DFT results

At the PBEsol at r²SCAN's lattice level, a complex of the oxygen self-interstitial and the oxygen self-interstitial in orthorhombic hafnium oxide HfO₂ (#29) (charge state -4, 3-fold coordinated O site, C1 symmetry) shows a mean distance from O to 3 Hf neighbours (for the defect's O with the longer distance to its nearest Hf) of 2.061 Å and a mean distance from O to 2 Hf neighbours (for the defect's O with the shorter distance to its nearest Hf) of 2.046 Å.